{"compound": "a-Al₂O₃ (7.2 OH/nm²)", "system": "inhibitor layer of 1-octanethiol (bound by OctSH + OH* → C8H17S* + H2O), surface cell area 1.11 nm², 0.9 molecules nm⁻²", "method": "r²SCAN+rVV10", "remark": "one patch of a glass that a learned potential made; the slab has a lower form", "mean d_S-Al at the adsorbate-surface interface [angstrom]": 2.21, "mean fragment charge (Bader) for the largest adsorbed piece of a molecule [e]": -0.81, "change in cell dipole moment relative to the uninhibited surface, positive with the positive end outward [e Å]": -0.10}